Simulation summary

crystal & system & functional & remark & result \\
\hline
amorphous Si2N2O functionalized with NH2 at 1.7/nm², OH at 3.4/nm² and NH at 3.4/nm² & reaction O-H* + GeCl4 → O-GeCl3* + HCl, 1.18 nm² cell & optB88-vdW//r2SCAN+rVV10 & r2SCAN+rVV10 missed its lab check on barriers; includes a surface proton's move; its edge-sharing tetrahedra may be unusually reactive; one patch of a glass that a learned potential made; the slab has a lower form & activation barrier (from the adsorbed state) 0.75 eV \\
β-Si3N4(0001) with 6.0 NH2 and 6.0 NH per nm² & reaction N-H* + N-Si(SiCl3)Cl2* → (N)2Si(SiCl3)Cl* + HCl (later ligand exchange; following N-H* + Si2Cl6 → N-Si(SiCl3)Cl2* + HCl; the grafted Si is bonded to one NH of the surface; SiCl3 = trichlorosilyl), 1.50 nm² cell & ωB97M-V//r2SCAN+rVV10 with a CCSD(T) cluster correction & r2SCAN+rVV10 missed its lab check on barriers; may be largely strain; the saddle may be that of another motion & activation barrier 1.50 eV \\
Si(100)-(2×1) with one OH and one H per dimer, all OH on the same side of the dimer row & reaction O-H* + MoO2Cl2 → O-MoO2Cl* + HCl (first ligand exchange), 1.18 nm² cell & HSE06-D3(BJ)//r2SCAN+rVV10 with a CCSD(T) cluster correction & r2SCAN+rVV10 missed its lab check on barriers & activation barrier (from the adsorbed state) 0.70 eV; reverse barrier (from the adsorbed products) 0.19 eV; overall barrier (largest rise from any state to a later one, desorption included) 0.70 eV \\
Ti(0001) with 0.8 Cl per nm² on its terrace & etch step *TiCl + *Cl → TiCl2(g) (the Ti is an adatom, and takes Cl from the terrace), 1.19 nm² cell & RPBE//r2SCAN+rVV10 & not checked against measurements; its electronic state is in doubt; r2SCAN+rVV10's magnetism here may be an artefact; the saddle may be that of another motion & activation barrier 0.19 eV; reverse barrier (from the adsorbed products) -0.01 eV \\